Q: What does DFT (r2SCAN) give for Mg2HfNb3N6 [C2/m]?
A: The states at the Fermi level per eV per atom of its element (Hf 5d) is 0.17, the states at the Fermi level per eV per atom of its element (Nb 4d) is 0.78 and the states at the Fermi level per eV per atom of its element (N 2p) is 0.13.

Task: estimate the DFT (r2SCAN) result for ErNi2B2 [C2/c].
Answer: absorption of a small sphere in water (400 to 700 nm) 19 μm²/μm³ and absorption of a small sphere in water (700 to 1350 nm) 6.1 μm²/μm³

Q: What does DFT (r2SCAN) give for Zr3InN [P4/mbm]?
A: The formation energy is -1.0 eV/atom.

Task: estimate the DFT (r2SCAN) result for Sc3CBi [Cmmm].
Answer: net magnetic moment 0.0 μB/atom

Q: What does DFT (r2SCAN) give for In2Ga [I4/mcm]?
A: The colour CIELAB (L*) is 95, the colour CIELAB (a*) is 0.00, the colour CIELAB (b*) is 0.00 and the colour CIELAB (C*) is 0.00.

Task: estimate the r²SCAN+rVV10 shifted to the HSE06 gap result for C8H12Cd2O11 [P-1].
Answer: onset of direct absorption at 1 per μm 6.35 eV, calculated onset above band gap 0.18 eV, onset of direct absorption at 10 per μm 6.99 eV, direct absorption at 589 nm 0.00 per μm and efficiency of an ideal solar cell 0.5 μm thick by direct absorption 0.0 %

Q: What does DFT (r2SCAN) give for Ta7B4C4 [Immm]?
A: The wavelength (dip in reflectance) is 720 nm and the reflectance (dip in reflectance) is 52 %.

Task: estimate the DFT (r2SCAN) result for MnPt6Cu [Fm-3m].
Answer: largest spin moment within a sphere 4.07 μB